Compound & Space group & System & Method & Remark & Work function φ [eV] \\
\hline
(311)-oriented cubic Pt$_{3}$Al surface & - & 7.0 Å slab & r2SCAN meta-GGA & - & 5.13 \\
LaCu2P2 & I4/mmm & (101) surface, 11.0 Å film & r2SCAN+SOC & - & 4.85 \\
(11$\bar{2}$0)-oriented HfWSi$_{2}$C$_{4}$ surface & P3m1, No. 156 & 4.8 Å slab & DFT (PBEsol) & - & 4.08 \\
(10$\bar{1}$0)-oriented Fe$_{2}$Rh$_{3}$Cu surface & P$\bar{3}$m1, No. 164 & 7.2 Å slab & DFT (PBEsol) & doubtful: the cells may differ in a second way, such as a distortion that only some of them made, so their differences needn't come from the stated change & 4.96 \\